Computed values

compound & symmetry & case & method & remark & energy of formation [eV] \\
\hline
Y₂CsF₇ & Cmmm & neutral F vacancy (V_F) (site 1 of 3), 40-atom cell, from the pure elements & r2SCAN meta-GGA & - & 6.82 \\
Cu₂LaMg₆ & P4/mmm & neutral Mg vacancy (V_Mg) (site 3 of 3), 72-atom cell, from the pure elements & SOGGA11 & doubtful: it includes the strain energy of another functional's geometry & 0.73 \\
InNiNb₄C₂ & P-6m2 & neutral O interstitial defect (Oᵢ), 32-atom cell, from the pure elements & DFT (PBEsol) & - & -1.26 \\
ordered PtSe₁.₆Te₀.₄ & P-3m1 & neutral Se on the Pt site (Se_Pt) (site 1 of 3), 45-atom cell, from the pure elements & rVV10 & - & 1.38 \\
ordered In₀.₂₅Ga₀.₇₅S & R3m & neutral native Ga interstitial (Gaᵢ), 32-atom cell, from the pure elements & rVV10 & - & 1.48 \\
Sn₃CaBa₄O₁₂ & Im-3m & neutral C interstitial defect (Cᵢ), 40-atom cell, from the pure elements & DFT (PBEsol) & doubtful & -5.02 \\
La3Pd2Ag & R-3c & neutral La-on-Ag antisite, 24-atom cell, from the pure elements & PET-MAD-S 1.6 (machine-learned potential) & - & 1.34 \\
PtZrSi & P6₃mc & neutral Pt vacancy (V_Pt), 36-atom cell, from the pure elements & HSE06 hybrid DFT & doubtful: it includes the strain energy of another functional's geometry & 3.12 \\